Computed values

K3SbH2 (P31, trigonal) was studied in r2SCAN+rVV10, where its net moment equals 0.00 μB/atom.
Within DFT-r2SCAN, Pd4B (P4122, tetragonal) is found to have a net moment of 0.00 μB/atom.